Computed values

Crystal  Method  Remark  Base-10 logarithm of the desorption rate constant in s⁻¹ at 200 °C  Base-10 logarithm of the desorption rate constant in s⁻¹ at 300 °C  Base-10 logarithm of the desorption rate constant in s⁻¹ at 400 °C
adsorbed BH2OC(CH3)(CHC(CH3)(O)) on Rh(211)  detailed balance with unit sticking on r²SCAN+rVV10//rev-vdW-DF2  the same calculation in rev-vdW-DF2 missed its lab check on binding energies; some starts fell apart, so it may be short-lived; the slab's lower magnetic state isn't used  -16.6  -10.4  -6.1
Ru(C2H5)Cp(CO)2 adsorbed on Ru(0001)  detailed balance with unit sticking on rev-vdW-DF2  this method missed its lab check on binding energies  -10.2  -5.1  -1.5
cyclo[CH2CH2CH2CHCH] adsorbed on Sc/Si-terminated ScSi(010) (axes c < a < b)  detailed balance with unit sticking on optB88-vdW//rev-vdW-DF2  the same calculation in rev-vdW-DF2 missed its lab check on binding energies; the program warned about an electronic state  7.1  8.9  10.0
adsorbed SiCl2(CH3)2 on W(110)  detailed balance with unit sticking on optB88-vdW//rev-vdW-DF2  the same calculation in rev-vdW-DF2 missed its lab check on binding energies  9.0  10.2  11.0
(CH3)3CNH2 adsorbed on the Al-terminated Al3Ta(110) surface  detailed balance with unit sticking on optB88-vdW//rev-vdW-DF2  the same calculation in rev-vdW-DF2 missed its lab check on binding energies  5.1  7.1  8.6
fluorine adatom on the (110) face of CoAl with both aluminum and cobalt in the terminating layer  detailed balance with unit sticking on optB88-vdW//rev-vdW-DF2  the same calculation in rev-vdW-DF2 missed its lab check on binding energies  -35.8  -27.1  -20.9
H2 adsorbed on Si-terminated TiSi(210) (axes b < c < a)  detailed balance with unit sticking on RPBE//rev-vdW-DF2  the same calculation in rev-vdW-DF2 missed its lab check on binding energies  13.6  13.8  13.8
adsorbed SiF3CH3 on the Ni-terminated (100) surface of δ-Ni2Si (axis convention b < a < c)  detailed balance with unit sticking on optB88-vdW//rev-vdW-DF2  the same calculation in rev-vdW-DF2 missed its lab check on binding energies  10.9  11.6  12.1